1. Cu3TeS3Cl in R3m: LDA hole effective mass (harmonic mean over directions) 0.862 m0
2. ordered KTa$_{0.5}$Nb$_{0.5}$O$_3$ in P4mm, No. 99, +1% biaxial strain parallel to (001): SevenNet-l3i5 (machine-learned potential) E$_{strain}$ 2.892 meV atom⁻¹, average in-plane stress (σ$_{xx}$ + σ$_{yy}$)/2 (tensile > 0) 3.470 GPa
3. TiSiO$_4$ in F-43m, No. 216, -1.5% biaxial strain parallel to (001): LAK volume per atom 20 Å³ per atom
4. CsAlH4 in Pnma: HSE calculated direct band gap 6.216 eV
5. K$_2$AgAsI$_6$ in Fm-3m, No. 225, at 2 gigapascals: PET-OMAD-S (machine-learned potential) volume per atom 35 Å³ per atom
6. ordered W$_{0.5}$Mo$_{0.5}$S$_2$ in P-6m2, No. 187, under uniaxial strain of -2.4% in the [11-20] direction: PET-OMAD-S+D3(BJ) (machine-learned potential) volume per atom 16 Å³ per atom
7. Hf$_2$PtS$_5$Se, two-dimensional crystal, in-plane uniaxial ε = +2%, ⊥ shortest lattice translation: GGA-PBE (remark: doubtful) conduction band minimum below the vacuum level 4.9 eV
8. AlTaO$_4$ in P-4m2, No. 115, at 16 gigapascals: PW91 calculated bandgap 3.2 eV
9. ordered W$_{0.75}$Mo$_{0.25}$O$_3$ in P4/mmm, No. 123, under uniaxial strain of -2% in the [001] direction: SevenNet-l3i5 (machine-learned potential) E$_{strain}$ 10.88 meV atom⁻¹, σ (uniaxial, tension positive) -12.47 GPa
10. TiVC2 in R-3m, +3.38% shear strain between [1-100] and [0001]: GGA-PBE calculated bandgap 0.0 eV
11. B2 PtAl in Pm-3m, No. 221: AM05 density of electronic states g(E) within roughly 0.2 eV on either side of the Fermi level 0.341 states/eV per atom
12. InAl$_3$C$_3$ in P-6m2, No. 187, under uniaxial strain of -1.5% in the [1-100] direction: GGA-PBEsol density of electronic states g(E) within roughly 0.2 eV on either side of the Fermi level 0.277 states/eV per atom, E$_{strain}$ 1.301 meV atom⁻¹, σ (uniaxial, tension positive) -1.878 GPa
13. VReS4 in P-3m1: r2SCAN+rVV10 (remark: doubtful: it includes the strain energy of another functional's geometry) ΔE$_f$ -0.7 eV/atom
14. Pb$_3$ZrTi$_2$O$_9$ in Pmm2, No. 25, biaxially strained by +2% in the (100) plane, cell otherwise fixed: r²SCAN E$_{strain}$ 6.754 meV atom⁻¹, average in-plane stress (σ$_{xx}$ + σ$_{yy}$)/2 (tensile > 0) 4.126 GPa
15. cubic PbHfO3 in Pm-3m: GGA-PBEsol bulk elastic modulus 181 GPa; vs measured: PbHfO3 (orthorhombic perovskite, Pbam): bulk modulus 142 GPa
16. Mo2S2SeTe in P3m1, +1% biaxial strain in the (0001) plane, other dimensions held: PBE+rVV10L average electron effective mass 0.69 m0
17. ordered Ga$_{0.75}$Al$_{0.25}$N in Pm, No. 6, -2.25% biaxial strain parallel to (001): PET-MAD-S 1.6 (machine-learned potential) E$_{strain}$ 14.47 meV atom⁻¹, average in-plane stress (σ$_{xx}$ + σ$_{yy}$)/2 (tensile > 0) -9.421 GPa
18. Cd$_2$ZnS$_3$ in C2, No. 5, -1% biaxial strain parallel to (001): GGA-PBEsol volume per atom 22 Å³ per atom
19. GaTaCSi in P3m1, No. 156, at 1.5 gigapascals: GGA-PBEsol cell length a 3.099 angstrom, unit-cell parameter c 14.53 angstrom, mass density 7.989 g/cm3, ⟨d$_{NN}$⟩ 2.143 angstrom, average first-shell bond length around the Si site 2.848 angstrom
20. CsCl-type MnZn, -0.8% biaxial strain parallel to (001): RPBE density of electronic states g(E) within roughly 0.4 eV on either side of the Fermi level 0.551 states/eV per atom, maximum spin magnetic moment on a single atom 3.734 Bohr magnetons, E$_{strain}$ -0.358 meV atom⁻¹, average in-plane stress (σ$_{xx}$ + σ$_{yy}$)/2 (tensile > 0) -0.123 GPa; vs measured: unstrained Mn0.50Zn0.50 (alloy, β1, CsCl type, Pm-3m): ordered moment 3.4 μB (for Mn, canted, total Mn moment, neutron diffraction)
21. CoNiIn in P3m1, No. 156, +1% biaxial strain parallel to (0001): GGA-PBE net magnetization 0.4 μB/atom
22. ordered Mg$_{0.5}$Zn$_{0.5}$Se$_{0.5}$Te$_{0.5}$ in Pmm2, No. 25: GW (G₀W₀@PBE) calculated direct band gap 2.323 eV
23. LaYTa$_2$O$_8$ in P2, No. 3: SevenNet-l3i5+D3(BJ) (machine-learned potential) ΔE$_f$ -3.3 eV/atom
24. Cs$_2$PbGeI$_6$ in P4/mmm, No. 123: AM05 hole effective mass (harmonic mean over directions) 0.107 m0
25. BiFeS3 in R3m, at 4 GPa: GGA-PBEsol volume per atom 18 Å³ per atom
26. CuAlSn2P4 in I-4: GGA-PBE hole effective mass (harmonic mean over directions) 0.163 m0
27. B$_4$AlNAs$_4$ in R3m, No. 160: r²SCAN hole effective mass (harmonic mean over directions) 0.303 m0
28. VCoSi in Pnma, No. 62, biaxially strained by +3% in the (001) plane, cell otherwise fixed: GGA-PBEsol ⟨d$_{NN}$⟩ 2.350 angstrom, minimum first-shell distance around Co 2.260 angstrom, distance from cobalt to the furthest atom in its first coordination sphere 2.298 angstrom
29. TiCoIrAl in Pmmm, -1% biaxial strain in the (010) plane: SevenNet-l3i5 (machine-learned potential) E$_{strain}$ 2.639 meV atom⁻¹, average in-plane stress (σ$_{xx}$ + σ$_{yy}$)/2 (tensile > 0) -3.208 GPa
30. Fe$_2$CoPd in Pmmm, No. 47: r²SCAN density of electronic states g(E) within roughly 0.2 eV on either side of the Fermi level 0.782 states/eV per atom, mean Fermi speed 3.402 10⁵ m/s, spin polarization around the Fermi energy -69.51 %, maximum spin magnetic moment on a single atom 3.036 Bohr magnetons
31. monoclinic Ni$_4$B$_3$, biaxially strained by +2% in the (001) plane, cell otherwise fixed: GGA-PBEsol density of electronic states g(E) within roughly 0.4 eV on either side of the Fermi level 0.433 states/eV per atom
32. Sr2TiNbO6 in I4/m, -3% biaxial strain in the (001) plane: GGA-PBEsol relative change in the (001) interplanar spacing 2.198 %